Calculated properties

formula; symmetry; functional; phonon-limited resistivity at 300 K [μΩ cm]
MnGa2; P4/mmm; PBEsol; 28.0
SrYPt2As2; P63/mmc; r²SCAN; 32.0